First-principles data

Task: estimate the r2SCAN+rVV10 result for a parallel-plate capacitor of wurtzite-type Al$_{0.67}$Sc$_{0.33}$N(0001) with both Pt(111) plates grounded (8 cation planes thick, ordered alloy with zigzag chains of the rarer cation, fcc Pt strained to fit the film, single domain, with 1/3 O added for each outermost cation at its top interface, polarized away from the top interface, planes counted from the interface that the polarization points away from) (remark: not checked against measurements; an interface reacted).
Answer: out-of-plane polar cation-anion offset in cation plane 7 0.53 Å and out-of-plane polar cation-anion offset in cation plane 8 0.58 Å

Q: What does r2SCAN+rVV10 give for a short-circuited capacitor of tetragonal P4mm BaTiO$_{3}$ (001) between a SrO-terminated SrRuO$_{3}$(001) bottom electrode and a Pt(001) top electrode (17 cation planes thick, ending in TiO2, cubic perovskite SrRuO3 and fcc Pt strained to fit the film, abrupt single-domain model, polarized away from the top interface, reached by spontaneous reversal from the opposite polarity, planes counted from the interface that the polarization points away from) (remark: not checked against measurements)?
A: The out-of-plane polar cation-anion offset in cation plane 7 is 0.13 Å, the out-of-plane polar cation-anion offset in cation plane 8 is 0.11 Å, the out-of-plane polar cation-anion offset in cation plane 9 is 0.13 Å, the out-of-plane polar cation-anion offset in cation plane 10 is 0.11 Å, the out-of-plane polar cation-anion offset in cation plane 11 is 0.13 Å and the out-of-plane polar cation-anion offset in cation plane 12 is 0.11 Å.